(11-20)-oriented Cd3Mg2S3Te2 surface [R3m, no. 160], t_film = 8.5 Å
functional: r²SCAN+D3(BJ)
ionization potential: 5.79 eV

purple plague (AuAl2) [Fm-3m], Sn substituting for Au, 12.5% Sn
functional: DFT-r2SCAN
electronic DOS in a window of about ±0.4 eV centered on the Fermi energy: 0.220 states/eV per atom

(001)-oriented MnNi2 surface [I41/amd, no. 141], t_film = 16.2 Å
functional: DFT-r2SCAN
remark: doubtful: it includes the strain energy of another functional's geometry
E_surf: 2.08 J/m^2

Ca4CoMnO12Ta2 [P-1, no. 2]
functional: DFT-PBEsol
remark: doubtful
atomic volume: 11.2 Å³ per atom

Pb2SrTe3 [P-3m1, no. 164], neutral Sr-on-Pb antisite defect, 24-atom simulation cell
functional: evGW0@PBEsol
calculated max. energy gap near E_F: 1.916 eV
calculated HOMO-LUMO energy gap ΔE_HL: 1.916 eV

Hf2S5Se3Zr2 [Pm, no. 6], neutral S-on-Se antisite defect (site 3 of 3), supercell size: 24 atoms, reference: pure elements
functional: rev-vdW-DF2
remark: doubtful: it includes the strain energy of another functional's geometry
formation energy E_f: -0.56 eV

AgCrP2S6 [P2/c, no. 13], Hg on the Ag site, 1 of 4 replaced
functional: DFT (LDA)
remark: not the ground state
total magnetic moment per cell: 11 μB
largest single-site spin moment (m_max): 3.006 μB

CaLa4Ag5 [P4/mmm]
functional: DFT-HSE06
remark: doubtful: it includes the strain energy of another functional's geometry
enthalpy of formation: -0.27 eV atom⁻¹

PdS [P63/mmc], (11-20) surface, 10.8 Å film
functional: DFT-PBEsol
calculated band gap: 0.00 eV
lab value: bulk PdS (P42/m): band gap = 1.6 eV

C4SiTaTi2 [P3m1, no. 156]
functional: DFT-r2SCAN
a-axis length: 3.284 Å
length of lattice vector c: 10.88 Å

(110)-oriented Au2CsP surface [Cmcm, no. 63], t_film = 8.7 Å
functional: HSE12
ionization potential: 3.81 eV

Sc2NiAl [P4/mmm], (110) surface, 9.1 Å film
functional: DFT (LDA)
remark: doubtful: it includes the strain energy of another functional's geometry
E_surf: 1.60 J/m^2